HSE06 ΔSCF on r2SCAN geometries predicts that substitutional Sc on the Si site next to substitutional Cl on the C site in 4H-SiC (4H polytype, charge -2, on the C site with 4 Si at 1.88 to 1.90 Å and the Si site with 4 C at 1.88 to 1.89 Å, atom: Sc with 3 C at 2.07 to 2.14 Å and 1 Cl at 2.31 Å, part of the defect) (remark: such values missed their lab check, which had only other elements) has a Sc 2p binding energy minus that of scandium substituting for silicon in charge state -1 of 0.20 eV.